Computed values

Calculations on gaseous WCl4(OiPr)2 (name: tetrachlorodiisopropoxotungsten) with G0W0@ωB97X-D3(BJ)//ωB97X-D3(BJ) (remark: not checked against measurements) yield a binding energy of occupied level 25 (counted from the highest, with levels of like energy grouped) of 16.9 eV, a binding energy of occupied level 26 (counted from the highest, with levels of like energy grouped) of 17.8 eV, a binding energy of occupied level 27 (counted from the highest, with levels of like energy grouped) of 19.7 eV, a binding energy of occupied level 28 (counted from the highest, with levels of like energy grouped) of 20.4 eV, a binding energy of occupied level 29 (counted from the highest, with levels of like energy grouped) of 22.9 eV and a binding energy of occupied level 30 (counted from the highest, with levels of like energy grouped) of 24.1 eV.
Calculations on a C atom (in C4F4; bonded to F and 2 C) of reacted hexafluorobutadiene (split into C4F4 (on Hf and O) and 2 × F (on Hf)) on bare monoclinic HfO2(001) (coverage 0.95 per nm²) with HSE06 ΔSCF on r2SCAN+rVV10 geometries (remark: its lab check passed, but had no case like this; the surface is metastable, as it has a lower form; other products may be lower; less sure, as electrons probably drifted into a level that the hole pulls down) yield a core-level C 1s binding energy (from the vacuum level of the adsorbate-free surface, calibrated to one measured line) of 293.29 eV.
With r2SCAN meta-GGA, we obtain for layered hexagonal AlN co-doped with 16.7 cat% Be and 16.7 cat% Ge, held flat (stress-free, one quasi-random Al32Be8Ge8N48 cell) (remark: not checked against measurements) an energy relative to the wurtzite phase of 333.6 meV per formula unit.
Calculations on atomic Cl adsorbed on Co/Si-terminated CoSi(100) precovered with 3.4 CO per nm² (1.17 nm² cell) with rev-vdW-DF2 (remark: this method missed its lab check on clean surfaces) yield an adsorption energy (negative if bound) of -3.53 eV and a change in adsorption energy from the clean surface (positive if weaker) of -0.08 eV.
Calculations on a surface Zr atom (bonded to 6 O and H, and to C of the adsorbate; 1.3 Å below the adsorbate-free surface's top heavy atom) beside intact adsorbed InMe3 on hydroxylated monoclinic ZrO2(-111) surface (4.5 bridging OH/nm²) (coverage 0.75 per nm²) with r2SCAN ΔSCF on r2SCAN+rVV10 geometries (remark: its lab check passed, but had no case like this; its calibration, in a metal, may not carry over; a bond of the surface opens; less sure for a transition metal in a compound) yield a core-level Zr 3d5/2 binding energy (from the vacuum level of the adsorbate-free surface, calibrated to one measured line) of 186.41 eV.
With TASK on r2SCAN geometries, we obtain for InAlP2:Be (P-4m2, 12.5% of In sites, [Be] = 1.4×10²¹ cm⁻³) (ordered alloy, periodic array of neutral dopants, at the undoped r2SCAN lattice, no spin-orbit coupling) (remark: not checked against measurements) a dopant scattering potential for holes (rms matrix element times cell volume, between states 0.78 Å⁻¹ apart and 0.21 eV from the band edge) of 3 eV Å³.
With r2SCAN on HSE06 geometries, we obtain for C on O's site next to Y on Al's site in α-Al2O3 in R-3c (charge +1, spin 1/2, about C1 symmetry, nucleus: Al with 5 O at 1.84 to 1.99 Å and 1 C at 1.98 Å, 1.98 Å from the atom with the most spin) (remark: a lower, rearranged state exists) a quadrupole coupling eQVzz/h of ²⁷Al of -10.3 MHz and a net spin on the atom (in its Voronoi cell) of -0.003 electrons.
Calculations on HF-modified GaN(0001) (5.7 HF adsorbed per nm², top Ga initially 75% NH2-capped and 25% NH3-capped) (1.05 nm² cell) with r2SCAN+rVV10 (remark: the polar slab has an unscreened field) yield a mean Bader charge before the modification (lifted surface N bonded to 1 H of the added atoms) of -1.31 e and a mean Bader charge after the modification (lifted surface N bonded to 1 H of the added atoms) of -1.12 e.
Calculations on Sn at the Rh(111)/TaN(0001) coincidence interface with Ta-terminated WC-type TaN (one solute atom per 1.00 nm², matched at 16:13 surface cells, rotated by 13.9°, TaN strained by 1.5% and 1.5%) with r2SCAN meta-GGA (remark: not checked against measurements; an idealized interface, with no sites tried inside the TaN; the host has moments that may be an artifact; the conductor would break within itself first) yield a free-surface segregation energy from a substitutional site in bulk Rh (negative if bound) (solute on the Rh fracture surface) of -1.45 eV.
Calculations on the etch step (*O)2SiF2 + ClF3(g) → (*O)SiF3 + *OClF2 (ClF3 breaking the Si-O back bond; once the site has reacted with 1 HF) on amorphous SiO2 with 4.1 F per nm² (at the Si that starts bonded to F at 1.56, F at 1.57, O at 1.60 and O at 1.60 Å, whose 1.60 Å bond breaks, 1.45 nm² cell) with transition-state theory on RPBE//r2SCAN+rVV10 (remark: r2SCAN+rVV10 missed its lab check on barriers; a lower path may exist; one patch of a glass that a learned potential made; one site of one small amorphous model; the surface is metastable, as it has a lower form) yield a log10 of the rate of crossing the barrier in s⁻¹ (from the gas at 1 Torr, per free site, 25 °C) of -21.0, a log10 of the rate of crossing the barrier in s⁻¹ (from the gas at 1 Torr, per free site, 250 °C) of -11.9 and a log10 of the rate of crossing the barrier in s⁻¹ (from the gas at 1 Torr, per free site, 600 °C) of -6.8.
With HSE06 ΔSCF on r2SCAN+rVV10 geometries, we obtain for a Ru atom (bonded to 9 C, and to Al of the surface) of intact adsorbed Ru(EtCp)2 on clean AlN(10-10) (coverage 0.59 per nm²) (remark: not checked against measurements; partly dissociated, with a bond stretched by over 18%; less sure for a transition metal in a compound) a core-level Ru 3d5/2 binding-energy shift (relative to Ru bonded to 10 C in gaseous Ru(EtCp)2) of -0.54 eV.
Calculations on W at a substitutional site in germanium-I (at the measured lattice, charge -1, spin 1/2, about D2d symmetry, nucleus: Ge with 4 Ge at 2.44 to 2.46 Å, 4.01 Å from the atom with the most spin, mean of 8 alike) with PBEsol on HSE06 geometries yield a net spin on the atom (in its Voronoi cell) of 0.004 electrons.
Calculations on adsorbed H2O on the Ni-terminated δ-phase Ni2Si(100) slab (lattice parameters b < a < c) with a preadsorbed Si coverage of 15.3 nm⁻² (1.05 nm² cell) with RPBE//rev-vdW-DF2 (remark: the same calculation in rev-vdW-DF2 missed its lab check on clean surfaces) yield an adsorption energy (negative if bound) of -0.12 eV and a change in adsorption energy from the clean surface (positive if weaker) of 0.22 eV.
With harmonic transition-state theory on rev-vdW-DF2, we obtain for the reaction MoO2I2* → MoOI2* + O* on Mo(321) precovered with 5.4 Si per nm² (1.11 nm² cell) (remark: this method missed its lab check on clean surfaces' barriers; it may split as it lands; may be too fast, as any rise to the separated fragments isn't counted) a log10 of the forward rate constant in s⁻¹ (200 °C) of 9.2, a log10 of the forward rate constant in s⁻¹ (300 °C) of 9.8 and a log10 of the forward rate constant in s⁻¹ (400 °C) of 10.3.
With r2SCAN+rVV10, we obtain for polar orthorhombic ZrO2 (S.G. 29, Pca21), 1.56% O site vacancies, uncompensated (clamped to the polar phase's (001) plane at 0% biaxial strain, in its own lowest orientation, Zr32O63 cell) a mean Bader charge of Zr of 2.65 e and a mean Bader charge of O of -1.35 e.
With r2SCAN meta-GGA, we obtain for cubic palladium in Fm-3m, No. 225 (in tension along [111], other stresses relaxed) (remark: a lower, probably false magnetic state was set aside; past the first instability in r2SCAN) a distance between the Pd-Pd neighbours that the load stretches most (at 22.5% tensile strain) of 3.163 Å, a distance between the Pd-Pd neighbours that the load stretches most (at 25% tensile strain) of 3.211 Å, a distance between the Pd-Pd neighbours that the load stretches most (at 27.5% tensile strain) of 3.260 Å, a distance between the Pd-Pd neighbours that the load stretches most (at 30% tensile strain) of 3.309 Å, a distance between the Pd-Pd neighbours that the load stretches most (at 32.5% tensile strain) of 3.359 Å and a distance between the Pd-Pd neighbours that the load stretches most (at 35% tensile strain) of 3.408 Å.
With optB88-vdW//rev-vdW-DF2, we obtain for C2H5 on the (0001) surface of ruthenium precovered with 9.8 oxygen atoms per nm² (1.02 nm² cell) (remark: the same calculation in rev-vdW-DF2 missed its lab check on clean surfaces; the layer rearranges into a higher form than its reference, and a lower one may exist) a formation energy (against CH4(g) and H2(g)) of 1.25 eV and a change in adsorption energy from the clean surface (positive if weaker) of 0.43 eV.
With r2SCAN+rVV10, we obtain for bare SrO-terminated tetragonal SrTiO3(001) after adsorption of 14.9 HF per nm² (1.21 nm² cell) (remark: a rebuilt layer, which a real surface needn't reach; from a provisional projection) a mean H-O ICOHP (added H bonded to 1 O) of -9.23 eV and a mean H-O bond order ICOBI (added H bonded to 1 O) of 0.73.
Calculations on the H-Be pair (H_{i}–Be_{C}) in cubic diamond (carbon) (charge 0, spin 1/2, about Cs symmetry, nucleus: C with 4 C at 1.53 to 1.55 Å, 2.42 Å from the atom with the most spin, mean of 2 alike) with HSE06 hybrid DFT (remark: probably depends on the cell's size) yield an isotropic ¹³C hyperfine coupling a of 14.3 MHz, an axial ¹³C hyperfine coupling b (A∥ = a + 2b) of 5.08 MHz, a net spin on the atom (in its Voronoi cell) of 0.035 electrons, a net s spin on the atom (in its PAW sphere) of 0.003 electrons and a net p spin on the atom (in its PAW sphere) of 0.025 electrons.
With a mean-field microkinetic model on RPBE//rev-vdW-DF2 (worse than guessing on published processes), we obtain for thermal ALD of HfSi on Si-terminated HfSi(210) (setting with b < c < a) by sequential exposure to HfBr4, Si2Cl6 and finally H2 (doses: 10 Pa for 2 s then 100 Pa for 10 s then 100 Pa for 10 s, with 5 s purges) (remark: this model missed its lab check; some by-products' volatility is assumed; no growth of HfSi; that may be false, as this functional puts deposition too far uphill) a net Hf growth per cycle (400 °C) of 0.00 atoms/nm² and a net Si growth per cycle (400 °C) of 0.00 atoms/nm².
Calculations on the band of the Al-Cl stretch of Cl bonded to Al (one mode per cell) at the reacting site before the step O-AlCl2* + H2O → O-AlCl(OH)* + HCl (earlier: AlCl3 monomer binds at O-H and loses Cl as HCl) on amorphous InGaZnO4 slab bearing 6.9 OH per square nanometer of surface (1.2 nm² cell) with DFT (PBEsol) (remark: not checked against measurements; one small patch, and a learned potential made the glass) yield an infrared intensity (per cell, field normal to the surface) of 43 km/mol.
With r2SCAN meta-GGA, we obtain for the H-vacancy pair (H_{i}–v_{Si}) in 4H-silicon carbide (on the quasi-cubic site of Si, net spin 1 μB at charge -2 and 0 μB at charge -3) (remark: this method missed its lab check) a transition level above valence band (-2/-3) of 2.26 eV and a transition level below conduction band (-2/-3) of 0.35 eV.
Calculations on a free-standing HfO2 slab (parent phase: antipolar orthorhombic Pbca, orientation: (001), cation layers: 6) (indexed on a 10.0 × 5.2 × 5.0 Å cell, bare, doped with 2 Gd for Hf and 1 O vacancy per 52 Å² cell, dopants in the second cation layer) with one-shot HSE06 on r2SCAN+rVV10 orbitals and geometries (remark: not checked against measurements; includes a move of the O vacancy to the surface) yield a solution energy (taking up bixbyite Gd2O3 and giving off monoclinic HfO2) of -0.066 eV per Gd.
With r2SCAN+rVV10, we obtain for ZrO2 (polar orthorhombic, No. 29) doped with Zn and Mo on 3.12% and 3.12% of the cation sites respectively (stress-free, one quasi-random Zr30ZnMoO64 cell, uniform polarization reversal with the polar and spacer layers swapping roles) a mean travel of the anions relative to the cations of 0.557 Å and an effective charge of an anion over its travel of -1.98 e.
With RPBE on r2SCAN+rVV10 geometries, we obtain for an MFM capacitor of tetragonal (P4mm) PbZr0.5Ti0.5O3 (001) with its Co-terminated CoAl(001) top and bottom electrodes shorted (17 cation planes thick, ending in (Zr,Ti)O2, ordered alloy, CsCl-type CoAl strained to fit the film, abrupt single-domain model) (remark: not checked against measurements; sensitive to spin; a band edge is near the Fermi level in r2SCAN+rVV10, so carriers may spill into the film) an out-of-plane electric field in the film (negative if it opposes the polarization) of -3.5 MV/cm.
Calculations on hydrogen interstitial defect in a-Sn-Zn-O, Sn/Zn = 1/1 (155-atom sample no. 2) with r2SCAN + transition-state theory (remark: a learned potential made the glass; the activation energy is too high, to judge by measurements on In-Ga-Zn oxides) yield a log10 of the defect's diffusivity in cm²/s (charge +1, at 100 °C) of -16.9, a log10 of the defect's diffusivity in cm²/s (charge +1, at 200 °C) of -13.8, a log10 of the defect's diffusivity in cm²/s (charge +1, at 300 °C) of -11.9 and a log10 of the defect's diffusivity in cm²/s (charge +1, at 400 °C) of -10.5.
With HSE06 on r2SCAN+rVV10 geometries, we obtain for Tm-doped tetragonal (P42/nmc) HfO2 with Tm on 6.25% of cation sites and compensating vacancies on 1.56% of O sites (stress-free, one quasi-random Hf30Tm2O63 cell) (remark: the same calculation in r2SCAN+rVV10 missed its lab check) an energy relative to the polar Pca21 phase of 40.4 meV per formula unit.
Calculations on an O atom (bonded to 3 In and 1 Zn at 1.90 to 2.40 Å) in amorphous InZnO_x (In/Zn = 2/1) (defect-free, quenched sample 7) with LAK on r2SCAN geometries (remark: such values missed their lab check; a learned potential made the glass) yield a quadrupole coupling C_Q of ¹⁷O of 0.83 MHz.
Calculations on the recoil ejection of Ti from the surface of clean TiN(100) after replacing N with 3 Cl at 2.8 nm⁻² (kick along the outward normal to the Ti atom, which has 1 Ti-N and 4 Ti-Cl bonds to the surface and lies 0.48 Å below the highest atom, 0.71 nm² cell at 0 K, one trajectory after a recoil of 9.7 eV) with r2SCAN molecular dynamics yield a kinetic energy of the Ti along the normal (at 83.67 fs) of 1.34 eV, a kinetic energy of the Ti along the normal (at 106.13 fs) of 1.06 eV, a kinetic energy of the Ti along the normal (at 131.39 fs) of 0.92 eV and a kinetic energy of the Ti along the normal (at 159.46 fs) of 0.75 eV.
With rev-vdW-DF2//r2SCAN+rVV10, we obtain for the ligand transfer F* + Hhfac → hfac* + HF, which hands hfac to a top Li atom (originally bonded to 5 F) on LiF(100) surface (1.18 nm² cell) (remark: r2SCAN+rVV10 missed its lab check on barriers; a higher saddle may lie on the way; a lower path may exist; no saddle was found; the barrier may be largely the molecule's release from another site; the product has a lower form) an overall barrier (largest rise from any state to a later one, desorption included) of 1.69 eV.
Calculations on the gas-phase dissociation CrCp(CO)(NO)⁻ → CrCp(CO) + NO⁻ with ωB97M-V//ωB97X-D3(BJ) (remark: not checked against measurements; spin-contaminated) yield a dissociation energy at 0 K of 2.66 eV.
Calculations on an O atom (bonded to 3 In; to 3 In and 1 Zn without the defect; 3.21 Å from the defect) at an O vacancy (charge 0; the missing O was bonded to 1 In and 3 Zn; nearest metals Zn at 1.6 Å, Zn at 2.1 Å, Zn at 2.3 Å, In at 2.6 Å and Zn at 3.3 Å) in amorphous InZnO_x (In/Zn = 1/5) with HSE06 on r2SCAN geometries (remark: such values missed their lab check; a learned potential made the glass; the sign means little, as η is near 1) yield a quadrupole coupling C_Q of ¹⁷O of 4.33 MHz.